DFT results

| formula | space group | theory | volume [Å³ per atom] |
|---|---|---|---|
| ordered Zr0.5Ti0.5O2 | P-4m2 | MACE-MPA-0 (machine-learned potential) | 11.1 |